DFT results

Formula & System & Method & Remark & Peak absorption cross section at the oxygen K edge (1st peak out of 2) [Mb] & Maximum cross-section σ$_{max}$ of O K-edge absorption peak 2 of 2 [Mb] \\
\hline
a-InGaZnO$_4$ obtained at a quenching rate of 3 K ps⁻¹ & O atom (neighbours Ga at 1.88 Å (which has 4 O), Ga at 1.88 Å (5 O), In at 2.07 Å (5 O); 3.93 Å from the defect) at an O vacancy (charge 0; the missing O was bonded to 2 In, 1 Ga and 1 Zn; nearest metals Zn at 1.5 Å, In at 1.9 Å, Ga at 2.1 Å, In at 3.0 Å and Ga at 3.6 Å), broadening width 1 eV, energies corrected to reproduce the experimental peak in ZnO & LAK with a full core hole on r²SCAN geometries & not checked against measurements; a learned potential made the glass; includes a lasting rearrangement of the glass & 0.62 & 1.36 \\